Computed values

Crystal, Space group, Case, Theory, Remark, Result
the gas-phase dissociative ionization e⁻ + SiBr2I → SiBrI + Br⁺ + 2 e⁻, -, -, CCSD(T)//ωB97X-D3(BJ), not checked against measurements, 0 K thermochemical limit for the reaction 13.83 eV
TlS (thallium monosulfide), "R-3m, no. 166", r2SCAN structure, r²SCAN, "without dispersion, so weakly bound layers or chains may lie too far apart; its Fermi surface is small, so slight doping could change this greatly; it has a gap, or nearly one, in some functional, so may be no metal", areal ballistic conductance for transport normal to the (0001) plane 0.0363 ×10¹⁵ S/m²; areal ballistic conductance for transport normal to the (10-10) plane 0.0159 ×10¹⁵ S/m²; areal ballistic conductance for transport normal to the (11-20) plane 0.0157 ×10¹⁵ S/m²; areal ballistic conductance for transport normal to the (10-11) plane 0.0166 ×10¹⁵ S/m²
monoclinic P21/c ZrO2 with 6.25% cation-site Ga doping and 1.56% of O sites vacant for charge compensation, -, "clamped to the polar phase's (111) plane at +2% biaxial strain, in its own lowest orientation, one quasi-random Zr30Ga2O63 cell", GGA-PBEsol, not checked against measurements, tr(ε_∞)/3 5.41
SiO2/4H-SiC(11-20) structure after nitridation, -, mean line of the regular Si atoms inside the 4H-SiC in a stack, PBEsol ΔSCF on HSE06 geometries, one small model of the interface, "Si 2p binding energy relative to the 4H-SiC valence band maximum, calibrated to one measured line 99.83 eV"
CH3-functionalized α-cristobalite SiO2(101) with 4.9 Si–CH3 sites/nm², -, "Cl atom (bonded to Al; one of 3 alike) of intact adsorbed AlCl3, coverage 0.61 per nm²", r2SCAN ΔSCF on r2SCAN+rVV10 geometries, "its lab check passed, but had no case like this", "Cl 2p3/2 binding energy (referenced to the vacuum level of the adsorbate-free surface, calibrated to one measured line) 203.96 eV"
reaction Ni(dmap)2* → Ni(CH3N(CH3)CH2C(CH3)O)(dmap)* + H* on Si-terminated NiSi2(111), -, dmap: 1-dimethylamino-2-propoxide, r2SCAN+rVV10//rev-vdW-DF2, this method puts whole depositions too far uphill, ΔE of reaction with adsorbates at infinite separation -1.64 eV
3C-SiC, F-43m, "Mo on Si's site, in the growth that favours it most, with chemical potentials relative to the elements of -0.3 eV for Mo and -0.57 eV for Si", r2SCAN with HSE06 band edges, not checked against measurements, formation energy in the +2 charge state with the Fermi level at the valence band maximum 1.28 eV; formation energy in the +1 charge state with the Fermi level at the valence band maximum 2.17 eV; formation energy in the 0 charge state with the Fermi level at the valence band maximum 3.62 eV; formation energy (E_F = E_g/2) 3.28 eV
S-substitutional Ga in freestanding ML 2H-WS2, -, -, HSE06, "a lower bound, as the guest's own compounds aren't counted; not checked against measurements", "uncharged-defect formation energy (W-rich, μ_Ga from solid Ga) 2.33 eV; uncharged-defect formation energy (S-rich, μ_Ga from solid Ga) 3.70 eV"
amorphous InGaZnO4 (cooled at 270 K/ps), -, "O atom (bonded to 2 In and 1 Ga; 2.56 Å from the defect) at an O vacancy holding two H (charge 0; as two H on metals; the missing O was bonded to 2 In and 2 Ga; nearest metals Ga at 1.8 Å, In at 2.1 Å, Ga at 2.4 Å, In at 2.5 Å and In at 3.6 Å)", r²SCAN, such values missed their lab check; a learned potential made the glass, ¹⁷O QCC (C_Q) 5.22 MHz; EFG asymmetry parameter η 0.24
Sn cluster with 4 atoms on W(110), -, lowest heaped or upright form, r2SCAN+rVV10, -, "minimum Sn-Sn interatomic distance in the cluster 2.91 Å; minimum distance to surface W atoms 2.68 Å; Bader net charge on the supported cluster (positive = electron-deficient) -0.10 e; Hirshfeld-partitioned net spin moment on the supported cluster 0.0 μB; metal–support adhesion energy of the whole cluster, with the free cluster held in its adsorbed shape (positive if bound) 9.71 eV"
zinc-blende gallium(III) arsenide, "F-43m, no. 216", Cd-for-Ga substitution, r²SCAN, -, nearest-neighbor Cd-As distance (charge state -1) 2.56 Å; cadmium displacement from the lattice site in the -1 charge state 0.03 Å
amorphous oxide with a metal composition of In:Ga:Zn = 2:1:2, -, "In atom (bonded to 5 O; 3.93 Å from the defect) at an O vacancy (charge +2; the missing O was bonded to 1 Ga and 3 Zn; nearest metals Ga at 1.8 Å, Zn at 2.0 Å, Zn at 2.2 Å, Zn at 2.7 Å and In at 3.6 Å)", LAK on r2SCAN geometries, "such values missed their lab check, which had only other elements; a learned potential made the glass", ¹¹⁵In NMR quadrupolar coupling parameter C_Q 112 MHz
free-standing (101) slab of polar orthorhombic (Pca21) Hf0.5Zr0.5O2 with 8 cation layers, -, "polar axis c, Hf and Zr in alternate planes, 1×2 cell, with 3 × (F⁻ added on the positive face and O replaced by F on the negative face) per 74 Å² cell", r2SCAN+rVV10, not checked against measurements, bulk-referenced out-of-plane strain between cation planes 7 and 8 (labeled from the face with positive bound polarization charge) -7.0 %
a-HfO2 with OH coverage of 6.7 nm⁻², -, "surface Hf atom (bonded to 6 O, and to O of the adsorbate; 3.1 Å below the adsorbate-free surface's top heavy atom) beside reacted hexafluoroacetylacetone (enol) (split into C5HF6O2 (on Hf) and H (on O)), coverage 0.84 per nm²", PBEsol ΔSCF on r2SCAN+rVV10 geometries, "its lab check passed, but had no case like this; one small patch, and a learned potential made the glass; other products may be lower; less sure for a transition metal in a compound", ΔBE(Hf 4f7/2) vs. the substrate peak 0.59 eV
Al, Fm-3m, "Ti-N pair (Ti on Al's site and interstitial N), 108-site supercell, 4.34 Å apart, sharing 1 host neighbour, N beside 4 Al", r²SCAN, "not checked against measurements; the interaction reaches far, so further shells and periodic images may matter", E_b (positive if bound) 0.133 eV
Sr2HfO4 in the Ruddlesden-Popper structure, -, "stress-free, space group P42/ncm, the ideal Ruddlesden-Popper cell's axes a ≤ b", LDA, not checked against measurements, average bond angle at anions shared by neighboring octahedra 169.8 deg
aqueous Si-Ge scission with H2F3⁻ as the etching species (SiH2(GeH3)-GeH3 cluster for SiGe), -, "3 further explicit waters, etchant at 1 mol/L, associative path", ωB97M-V/SMD//B3LYP-D4, "this method missed its lab check; no saddle was found, so a constrained structure stands in for it", electronic energy of the second saddle point (Si-Ge breaking) relative to the separated-reactant asymptote 34.4 kJ/mol
SiClF3* → SiF3* + Cl* on the Si-terminated NbSi2(10-12) surface, -, -, rev-vdW-DF2, this method missed its lab check, "barrier height from the adsorbed reactant to the transition state 0.46 eV; apparent activation barrier, referenced to the gas-phase reactant 0.18 eV"
zinc-blende Ge0.5Si0.5, -, "Co-for-Ge substitution, ordered model, charge -1, no free-carrier scattering, 1e20 defects/cm³", r2SCAN + T-matrix and Boltzmann transport, "this method missed its lab check on dopants that give free carriers; rough, as its electronic state depends on the k-points; the real, disordered material conducts heat much less well; rough, as its distortion may be an artifact of one k-point", lattice thermal conductivity κ_L at 200 K 44.3 W/m-K; lattice thermal conductivity κ_L at 400 K 28.9 W/m-K; lattice thermal conductivity κ_L at 600 K 22.7 W/m-K
gaseous BMe2(NCMe), -, name: (acetonitrile)dimethylboron, ωB97M-V//ωB97X-D3(BJ), not checked against measurements, adiabatic ionisation potential (AIP) 5.66 eV
V2AlC (vanadium aluminum carbide), "P6_3/mmc, no. 194", "Co diffusing by the vacancy mechanism, on Al's site, paired with a vacancy of Al", RPBE on r2SCAN geometries, not checked against measurements; activation energies built on it missed their lab check, "migration barrier within the (001) plane 0.83 eV; highest saddle-point energy for solute jumps, relative to the most stable solute–vacancy pair 0.83 eV"
1T-Nb2CS2, P-3m1, r2SCAN structure, HSE06 + Boltzmann transport with a constant mean free path, "the same calculation in r2SCAN missed its lab check; without dispersion, so weakly bound layers or chains may lie too far apart; so anisotropic that a polycrystal's value can lie far from the mean; numerically unsure, as it hardly conducts in one direction", apparent Hall density at T = 295 K based on the magnitude of the average R_H 1.16 ×10²² cm⁻³
amorphous Ga-Zn-O with Ga:Zn = 2:1, -, "H atom (of a hydroxyl; nearest O at 1.000 and 1.75 Å; its O has Ga at 1.95 Å (which has 5 O), Zn at 2.10 Å (4 O), Zn at 2.10 Å (5 O)) at interstitial H (charge +1; as a hydroxyl; nearest metals Ga at 2.4 Å, Zn at 2.5 Å, Zn at 2.5 Å, Ga at 2.7 Å and Ga at 2.8 Å)", r²SCAN, "such values missed their lab check, which had only other elements; a learned potential made the glass", ²H C_Q 0.193 MHz; EFG asymmetry parameter η 0.05
"Si(100)-(2×1) slab fully F-capped at the dimers, one F per dimer atom", -, "etch step (*Si)2(*SiF)Si• + SF6(g) → (*Si)2(*SiF)SiF + SF5(g) (the dangling bond taking F from SF6), 1.18 nm² cell", RPBE//r2SCAN+rVV10, r2SCAN+rVV10 missed its lab check on barriers; semilocal DFT tends to lower or remove radicals' barriers, "activation barrier relative to the adsorbed state 0.13 eV; transition state energy with respect to the separated reactants 0.36 eV; overall activation energy with desorption included, taken as the largest climb from any state to a later one 0.36 eV"